Calculated properties

Compound  Space group  Theory  Fermi-level density of states g(EF) in the presence of SOC [per eV per atom]  Atomisation energy per atom including spin-orbit effects [eV per atom]
tetragonal Ir-Pt compound IrPt4  I4/m  DFT (r2SCAN)  1.48  5.34